formula, symmetry, case, functional, result
TiCrP, P-62m, +2.4% biaxial strain in the (0001) plane, PET-OMat-S (machine-learned potential), "energy relative to the unstrained cell 20.04 meV/atom; mean in-plane stress, positive in tension 9.821 GPa"
LaLuO₃, P3m1, "ε_[112̄0] = -1.5%, uniaxial", PBEsol, "energy relative to the unstrained cell 0.210 meV/atom; uniaxial stress, positive in tension -0.307 GPa"